Relaxed structures from a DFT study of Hf(HCl)Cp(NH)Cl adsorbed on Hf/N-terminated HfN(100)

They can include metastable forms and reference structures, such as a clean host or a free molecule. Learned potentials proposed many of the starting structures, and made any amorphous part.

A slab (C5Cl2H7Hf41N41), relaxed in rev-vdW-DF2 with the first 40 atoms held:
96
Lattice="10.1277 0 0 0 10.1277 0 0 0 27.5" pbc="T T F"
N 0.01 0 6
Hf 5.074 0 6
N 3.048 1.013 6
Hf 8.112 1.013 6
Hf 1.023 2.026 6
N 6.087 2.026 6
Hf 4.061 3.038 6
N 9.125 3.038 6
N 2.035 4.051 6
Hf 7.099 4.051 6
Hf 0.01 5.064 6
N 5.074 5.064 6
Hf 3.048 6.077 6
N 8.112 6.077 6
N 1.023 7.089 6
Hf 6.087 7.089 6
N 4.061 8.102 6
Hf 9.125 8.102 6
Hf 2.035 9.115 6
N 7.099 9.115 6
Hf 0.01 0 8.265
N 5.074 0 8.265
Hf 3.048 1.013 8.265
N 8.112 1.013 8.265
N 1.023 2.026 8.265
Hf 6.087 2.026 8.265
N 4.061 3.038 8.265
Hf 9.125 3.038 8.265
Hf 2.035 4.051 8.265
N 7.099 4.051 8.265
N 0.01 5.064 8.265
Hf 5.074 5.064 8.265
N 3.048 6.077 8.265
Hf 8.112 6.077 8.265
Hf 1.023 7.089 8.265
N 6.087 7.089 8.265
Hf 4.061 8.102 8.265
N 9.125 8.102 8.265
N 2.035 9.115 8.265
Hf 7.099 9.115 8.265
Hf 5.059 0.035 10.527
N 3.049 1.014 10.548
Hf 8.098 1.023 10.517
Hf 1.061 2.038 10.521
Hf 7.064 4.043 10.522
Hf 0.031 5.052 10.521
Hf 3.053 6.041 10.519
Hf 6.075 7.075 10.524
Hf 9.127 8.101 10.513
Hf 2.048 9.13 10.531
N 0.01 0.011 10.564
N 6.084 2.03 10.561
Hf 4.053 3.041 10.602
N 9.124 3.038 10.56
N 2.035 4.05 10.564
N 5.068 5.063 10.575
N 8.114 6.068 10.562
N 1.032 7.089 10.559
N 4.062 8.1 10.568
N 7.09 9.115 10.557
Hf 9.117 3.036 12.695
Hf 8.116 6.084 12.7
Hf 1.018 7.105 12.7
Hf 4.062 8.106 12.705
Hf 7.102 9.114 12.7
Hf 0.005 10.122 12.701
Hf 3.045 0.993 12.818
N 8.134 1.006 12.796
N 0.994 2.012 12.767
Hf 6.117 2.007 12.82
N 7.118 4.062 12.789
Hf 5.096 5.089 12.834
N 10.121 5.074 12.819
N 3.043 6.101 12.777
N 6.09 7.105 12.82
N 9.124 8.103 12.847
N 2.031 9.104 12.846
N 5.086 10.11 12.798
Hf 2.001 4.069 12.939
N 4.058 3.042 13.017
H 3.162 1.166 14.812
N 2.091 3.96 15.01
Cl 6.295 1.926 15.341
Cl 5.133 5.125 15.421
Hf 3.716 2.907 15.522
H 1.369 4.319 15.635
H 2.587 0.359 17.12
H 1.119 2.605 17.301
C 2.961 1.346 17.375
C 2.187 2.53 17.481
H 5.146 0.988 17.66
C 4.307 1.675 17.673
C 3.058 3.595 17.826
C 4.372 3.064 17.94
H 2.778 4.637 17.957
H 5.271 3.629 18.171

A slab (C5Cl2H7Hf41N41), relaxed in rev-vdW-DF2 with the first 40 atoms held:
96
Lattice="10.1277 0 0 0 10.1277 0 0 0 27.5" pbc="T T F"
N 0.01 0 6
Hf 5.074 0 6
N 3.048 1.013 6
Hf 8.112 1.013 6
Hf 1.023 2.026 6
N 6.087 2.026 6
Hf 4.061 3.038 6
N 9.125 3.038 6
N 2.035 4.051 6
Hf 7.099 4.051 6
Hf 0.01 5.064 6
N 5.074 5.064 6
Hf 3.048 6.077 6
N 8.112 6.077 6
N 1.023 7.089 6
Hf 6.087 7.089 6
N 4.061 8.102 6
Hf 9.125 8.102 6
Hf 2.035 9.115 6
N 7.099 9.115 6
Hf 0.01 0 8.265
N 5.074 0 8.265
Hf 3.048 1.013 8.265
N 8.112 1.013 8.265
N 1.023 2.026 8.265
Hf 6.087 2.026 8.265
N 4.061 3.038 8.265
Hf 9.125 3.038 8.265
Hf 2.035 4.051 8.265
N 7.099 4.051 8.265
N 0.01 5.064 8.265
Hf 5.074 5.064 8.265
N 3.048 6.077 8.265
Hf 8.112 6.077 8.265
Hf 1.023 7.089 8.265
N 6.087 7.089 8.265
Hf 4.061 8.102 8.265
N 9.125 8.102 8.265
N 2.035 9.115 8.265
Hf 7.099 9.115 8.265
Hf 8.126 1.002 10.524
Hf 1.03 1.99 10.522
Hf 4.05 3.024 10.517
Hf 7.101 4.052 10.513
Hf 0.022 5.085 10.521
Hf 3.036 6.115 10.521
Hf 6.071 7.101 10.531
N 4.06 8.102 10.547
Hf 9.161 8.107 10.519
Hf 5.039 10.113 10.527
N 3.044 1.01 10.562
N 6.087 2.016 10.558
N 9.134 3.04 10.562
N 2.036 4.05 10.56
N 5.062 5.064 10.564
N 8.113 6.086 10.559
N 1.024 7.088 10.564
Hf 2.033 9.106 10.603
N 7.101 9.116 10.568
N 0.011 10.122 10.575
Hf 6.088 2.028 12.7
Hf 9.117 3.042 12.7
Hf 2.038 4.043 12.696
Hf 5.08 5.059 12.701
Hf 8.096 6.072 12.699
Hf 7.096 9.115 12.705
N 5.091 0.011 12.797
Hf 10.113 0.022 12.835
Hf 3.067 1.043 12.822
N 8.097 1.016 12.82
N 1.012 2.044 12.788
N 4.068 3.06 12.795
N 7.098 4.05 12.847
N -0.001 5.047 12.82
N 3.062 6.048 12.767
N 6.098 7.085 12.846
Hf 4.081 8.098 12.818
N 9.1 8.097 12.777
Hf 1.005 7.055 12.938
N 2.032 9.111 13.019
H 3.906 8.207 14.81
N 1.102 7.147 15.011
Cl 3.155 1.224 15.341
Cl 10.081 0.067 15.42
Hf 2.164 8.767 15.516
H 0.721 6.433 15.631
H 4.583 7.373 17.104
H 2.183 6.209 17.411
C 3.659 7.879 17.367
C 2.393 7.267 17.537
H 4.293 10.015 17.535
C 3.509 9.269 17.609
C 1.454 8.277 17.86
C 2.147 9.518 17.906
H 0.389 8.135 18.026
H 1.704 0.363 18.104

A slab (C5Cl2H7Hf41N41), relaxed in rev-vdW-DF2 with the first 40 atoms held:
96
Lattice="10.1277 0 0 0 10.1277 0 0 0 27.5" pbc="T T F"
N 0.01 0 6
Hf 5.074 0 6
N 3.048 1.013 6
Hf 8.112 1.013 6
Hf 1.023 2.026 6
N 6.087 2.026 6
Hf 4.061 3.038 6
N 9.125 3.038 6
N 2.035 4.051 6
Hf 7.099 4.051 6
Hf 0.01 5.064 6
N 5.074 5.064 6
Hf 3.048 6.077 6
N 8.112 6.077 6
N 1.023 7.089 6
Hf 6.087 7.089 6
N 4.061 8.102 6
Hf 9.125 8.102 6
Hf 2.035 9.115 6
N 7.099 9.115 6
Hf 0.01 0 8.265
N 5.074 0 8.265
Hf 3.048 1.013 8.265
N 8.112 1.013 8.265
N 1.023 2.026 8.265
Hf 6.087 2.026 8.265
N 4.061 3.038 8.265
Hf 9.125 3.038 8.265
Hf 2.035 4.051 8.265
N 7.099 4.051 8.265
N 0.01 5.064 8.265
Hf 5.074 5.064 8.265
N 3.048 6.077 8.265
Hf 8.112 6.077 8.265
Hf 1.023 7.089 8.265
N 6.087 7.089 8.265
Hf 4.061 8.102 8.265
N 9.125 8.102 8.265
N 2.035 9.115 8.265
Hf 7.099 9.115 8.265
Hf 5.053 0.005 10.517
Hf 8.11 1.023 10.52
Hf 1.032 2.039 10.524
Hf 4.029 3.025 10.509
N 2.041 4.047 10.546
Hf 7.111 4.052 10.522
Hf 3.014 6.069 10.514
Hf 6.086 7.087 10.518
Hf 9.13 8.081 10.515
Hf 2.034 9.121 10.512
N 0.006 0 10.567
N 3.041 1.01 10.588
N 6.073 2.027 10.556
N 9.133 3.041 10.582
Hf 0.013 5.06 10.629
N 5.058 5.056 10.564
N 8.117 6.071 10.583
N 1.018 7.101 10.572
N 4.051 8.096 10.564
N 7.098 9.118 10.567
Hf 6.067 2.016 12.693
Hf 5.061 5.064 12.692
Hf 4.061 8.104 12.703
Hf 7.083 9.117 12.704
Hf 0.002 10.122 12.699
N 8.094 0.996 12.844
N 1.012 1.996 12.784
N 4.069 3.03 12.772
Hf 9.086 3.009 12.8
Hf 2.038 4.044 12.849
N 7.048 4.037 12.805
N 0.011 5.074 12.835
N 3.052 6.085 12.801
Hf 8.056 6.093 12.782
Hf 1.012 7.109 12.831
N 9.102 8.124 12.788
N 2.028 9.123 12.756
N 5.067 10.12 12.804
Hf 3.042 0.998 12.891
N 6.067 7.091 12.861
H 8.214 2.279 15.141
N 1.988 4.139 15.053
Hf 10.063 4.949 15.062
Cl 2.998 0.925 15.383
Cl 0.957 7.223 15.431
H 2.171 3.223 15.485
H 6.942 4.652 15.527
H 2.64 4.809 15.477
C 8.593 3.131 15.717
C 7.873 4.347 15.998
C 9.691 3.072 16.636
H 0.301 2.273 16.684
C 8.552 5.025 17.044
C 9.666 4.235 17.442
H 8.271 5.989 17.464
H 0.263 4.495 18.21

A slab (C5Cl2H7Hf41N41), relaxed in rev-vdW-DF2 with the first 40 atoms held:
96
Lattice="10.1277 0 0 0 10.1277 0 0 0 27.5" pbc="T T F"
N 0.01 0 6
Hf 5.074 0 6
N 3.048 1.013 6
Hf 8.112 1.013 6
Hf 1.023 2.026 6
N 6.087 2.026 6
Hf 4.061 3.038 6
N 9.125 3.038 6
N 2.035 4.051 6
Hf 7.099 4.051 6
Hf 0.01 5.064 6
N 5.074 5.064 6
Hf 3.048 6.077 6
N 8.112 6.077 6
N 1.023 7.089 6
Hf 6.087 7.089 6
N 4.061 8.102 6
Hf 9.125 8.102 6
Hf 2.035 9.115 6
N 7.099 9.115 6
Hf 0.01 0 8.265
N 5.074 0 8.265
Hf 3.048 1.013 8.265
N 8.112 1.013 8.265
N 1.023 2.026 8.265
Hf 6.087 2.026 8.265
N 4.061 3.038 8.265
Hf 9.125 3.038 8.265
Hf 2.035 4.051 8.265
N 7.099 4.051 8.265
N 0.01 5.064 8.265
Hf 5.074 5.064 8.265
N 3.048 6.077 8.265
Hf 8.112 6.077 8.265
Hf 1.023 7.089 8.265
N 6.087 7.089 8.265
Hf 4.061 8.102 8.265
N 9.125 8.102 8.265
N 2.035 9.115 8.265
Hf 7.099 9.115 8.265
Hf 8.114 1.012 10.514
Hf 1.035 2.041 10.531
Hf 4.046 3.073 10.527
N 2.036 4.053 10.549
Hf 7.085 4.062 10.517
Hf 0.048 5.076 10.521
Hf 6.051 7.082 10.522
Hf 9.146 8.09 10.521
Hf 2.04 9.079 10.52
Hf 5.063 10.114 10.525
N 0.019 -0.001 10.559
N 3.049 1.011 10.568
N 6.077 2.025 10.557
N 9.125 3.05 10.564
N 5.07 5.068 10.561
Hf 3.04 6.08 10.601
N 8.111 6.077 10.559
N 1.022 7.088 10.564
N 4.056 8.102 10.575
N 7.101 9.106 10.562
Hf 0.005 0.016 12.7
Hf 3.049 1.017 12.705
Hf 6.089 2.024 12.7
Hf 9.12 3.032 12.701
Hf 8.104 6.075 12.695
Hf 7.103 9.122 12.7
N 5.077 0.016 12.82
N 8.111 1.014 12.847
N 1.018 2.015 12.846
N 4.072 3.021 12.798
Hf 2.033 4.031 12.819
N 7.121 4.044 12.797
Hf 5.104 5.046 12.819
N 10.109 5.05 12.767
N 6.105 7.101 12.789
Hf 4.082 8.127 12.834
N 9.108 8.112 12.819
N 2.03 9.139 12.778
Hf 0.989 7.107 12.938
N 3.045 6.081 13.015
H 2.154 4.206 14.814
N 1.074 6.992 15.009
Cl 5.275 4.962 15.342
Cl 4.117 8.164 15.422
Hf 2.702 5.948 15.528
H 0.343 7.337 15.632
H 1.707 3.353 17.133
H 0.098 5.508 17.252
C 2.013 4.365 17.385
C 1.165 5.5 17.458
H 4.208 4.146 17.727
C 3.328 4.78 17.709
C 1.959 6.62 17.812
H 1.613 7.644 17.926
C 3.301 6.174 17.96
H 4.157 6.795 18.207

A slab (C5Cl2H7Hf41N41), relaxed in rev-vdW-DF2 with the first 40 atoms held:
96
Lattice="10.1277 0 0 0 10.1277 0 0 0 27.5" pbc="T T F"
N 0.01 0 6
Hf 5.074 0 6
N 3.048 1.013 6
Hf 8.112 1.013 6
Hf 1.023 2.026 6
N 6.087 2.026 6
Hf 4.061 3.038 6
N 9.125 3.038 6
N 2.035 4.051 6
Hf 7.099 4.051 6
Hf 0.01 5.064 6
N 5.074 5.064 6
Hf 3.048 6.077 6
N 8.112 6.077 6
N 1.023 7.089 6
Hf 6.087 7.089 6
N 4.061 8.102 6
Hf 9.125 8.102 6
Hf 2.035 9.115 6
N 7.099 9.115 6
Hf 0.01 0 8.265
N 5.074 0 8.265
Hf 3.048 1.013 8.265
N 8.112 1.013 8.265
N 1.023 2.026 8.265
Hf 6.087 2.026 8.265
N 4.061 3.038 8.265
Hf 9.125 3.038 8.265
Hf 2.035 4.051 8.265
N 7.099 4.051 8.265
N 0.01 5.064 8.265
Hf 5.074 5.064 8.265
N 3.048 6.077 8.265
Hf 8.112 6.077 8.265
Hf 1.023 7.089 8.265
N 6.087 7.089 8.265
Hf 4.061 8.102 8.265
N 9.125 8.102 8.265
N 2.035 9.115 8.265
Hf 7.099 9.115 8.265
Hf 5.072 0.016 10.47
Hf 8.074 1.006 10.51
Hf 1.061 2.03 10.526
N 2.054 4.045 10.542
Hf 7.067 4.035 10.512
Hf 0.048 5.045 10.53
Hf 3.077 6.058 10.53
Hf 6.061 7.106 10.517
Hf 9.088 8.115 10.5
Hf 2.071 9.118 10.511
N 0.01 -0.001 10.584
N 3.043 1.016 10.602
N 6.087 2.035 10.611
Hf 4.058 3.035 10.631
N 9.119 3.026 10.57
N 5.08 5.062 10.586
N 8.115 6.071 10.572
N 1.021 7.097 10.578
N 4.052 8.104 10.611
N 7.091 9.117 10.623
N 5.041 0.069 12.559
Hf 9.146 3.059 12.69
Hf 8.147 6.075 12.692
N 6.131 7.031 12.744
Hf 1.027 7.077 12.697
Hf 10.106 10.12 12.703
N 8.188 1.038 12.759
N 1.027 1.982 12.794
N 7.127 4.03 12.757
Hf 1.955 4.06 12.79
N 10.106 5.084 12.84
N 3.052 6.126 12.796
N 9.095 8.113 12.826
N 1.947 9.077 12.765
N 4.071 3.037 12.863
Hf 5.109 5.133 12.919
Hf 4.116 8.174 12.909
Hf 6.988 9.133 12.919
Hf 3.048 0.864 12.954
Hf 6.155 1.896 12.967
C 6.28 0.152 14.894
C 5.444 9.032 14.863
C 4.013 9.45 14.916
Hf 4.021 3.128 14.965
N 5.092 4.803 15.017
C 3.913 0.794 15.228
C 5.389 1.334 15.272
H 7.209 0.106 15.488
Cl 1.641 3.937 15.471
H 5.751 8.183 15.494
H 3.31 8.806 15.472
H 5.765 5.255 15.639
H 3.332 0.969 16.159
H 5.707 1.726 16.264
H 2.772 3.899 17.526
Cl 3.868 3.327 17.964
